DFT results

Q: What does PBE0@PBE give for a 2D form of Na₂ReI₆ in R-3, no. 148 (2 layers thick)?
A: The net magnetization is 0.33 μ_B/atom.

Task: estimate the GGA-PBEsol result for the (0 1 0) face of Fe₅CoNi₂ in Cmm2, no. 35 (slab thickness = 5.8 Å).
Answer: net magnetization 2.07 μ_B/atom